Simulation summary

cubic double perovskite Ba$_{2}$YBiO$_{6}$ by r²SCAN => calculated density 6.96 g/cm³, decomposition energy (negative if stable) 7 meV per atom, atomization energy per atom 5.40 eV atom⁻¹
Na$_{2}$CdS$_{2}$ [Pbcn] by r²SCAN => calculated smallest direct gap 2.35 eV
LiCdVF$_{6}$ [P$\bar{3}$1c] by r²SCAN+U => calculated density 4.34 g/cm³, decomposition energy (negative if stable) 1 meV per atom
RbLiMnTe$_{2}$ [I$\bar{4}$m2] by r²SCAN+rVV10 => largest site-resolved magnetic moment 4.31 μB, spontaneous magnetization 0.00 T, E(lowest non-FM order) − E(FM) -85 meV per magnetic atom
F$_{6}$NaRb$_{2}$Rh [Fm$\bar{3}$m, No. 225] by r²SCAN+rVV10 => E$_{f}$ -2.69 eV atom⁻¹
Pd5ZnSe [P4/mmm] by r²SCAN => shear modulus of elasticity 52 GPa, modulus of elasticity in tension 140 GPa
NaAlS$_{2}$ [Pna2$_{1}$] by HSE => calculated VBM–CBM gap 4.71 eV
VCrGeC [P6$_{3}$mc] by r²SCAN => largest site-resolved magnetic moment 1.89 μB, spontaneous magnetization 0.00 T, Fermi-level spin polarization magnitude 0.0 %, E(lowest non-FM order) − E(FM) -7 meV per magnetic atom